Computed values

PBEsol ΔSCF on r2SCAN+rVV10 geometries run on hydroxylated wurtzite ZnO(0001), with 5.6 bridging OH per nm², surface Zn atom (bonded to 4 O; 1.3 Å below the adsorbate-free surface's top heavy atom; one of 2 alike) beside intact adsorbed CO2, coverage 0.92 per nm² (remark: the slab has an unscreened polarization field; the slab's own field lowers the top's lines by roughly 0.2 eV against the substrate's; a bond of the surface opens) finished: ΔBE(Zn 2p3/2) vs. the substrate peak = 0.38 eV